Simulation summary

MoSi2 [P6222] (C40 structure, in tension along [10-10], other stresses relaxed) was studied in r2SCAN (remark: treated as a metal, though r2SCAN gives it a small gap), where its distance between the Mo-Si neighbours that the load stretches most (at 0% tensile strain) equals 2.669 Å, its distance between the Mo-Si neighbours that the load stretches most (at 1% tensile strain) equals 2.698 Å, its distance between the Mo-Si neighbours that the load stretches most (at 2.5% tensile strain) equals 2.742 Å, its distance between the Mo-Si neighbours that the load stretches most (at 5% tensile strain) equals 2.821 Å, its distance between the Mo-Si neighbours that the load stretches most (at 7.5% tensile strain) equals 2.906 Å and its distance between the Mo-Si neighbours that the load stretches most (at 10% tensile strain) equals 2.996 Å.